Calculated properties

- rhombohedral IrBO3 (R-3c, No. 167): r2SCAN (remark: without LO-TO splitting) ω_max(Γ) 1300 1/cm
- orthorhombic KNbS3 (Amm2, No. 38), under uniaxial strain of -2.4% in the [001] direction: optPBE-vdW (remark: doubtful: it relaxed to a cell whose proportions differ from the given one's by over 8%) atomic volume 25 Å³ per atom
- tetragonal PtAu4Mg4 (I4/mmm, No. 139): PET-MAD-S 1.6 (machine-learned potential) E_f -0.6 eV/atom
- tetragonal YPd2Ge2 (P4/nmm, No. 129): r²SCAN+rVV10 atomic volume 18 Å³ per atom
- tetragonal NbN (I4_1md, No. 109): r2SCAN theoretical density 8.168 g/cc, average nearest-neighbor distance ⟨d_NN⟩ 2.219 angstrom, a-axis lattice constant 2.905 angstrom, lattice parameter c 10.31 angstrom, mean N-site bond distance (CN = 6) 2.234 angstrom; vs lab value: NbN (B1 (NaCl), Fm-3m): density = 8.43 g/cm³
- triclinic CuAgN2C2O2 (P-1, No. 2), P-1 ordered phase, 100% dissimilar pairs: LDA calculated band gap 1.9 eV
- tetragonal Ag2Bi2ZrO4Se2 (I4/mmm, No. 139), +0.75% (001) biaxial strain: HSE06 strong-absorption onset (α = 10 μm⁻¹) 2.280 eV, reflectance R at λ = 589 nm 32.97 %, index of refraction at 589 nm 3.686, index of refraction at 193 nm 1.812, optical extinction coefficient at a wavelength of 193 nm 1.889
- tetragonal Ti4Mn3Rh (P4/mmm, No. 123): MACE-MPA-0 (machine-learned potential) bulk modulus B 172 GPa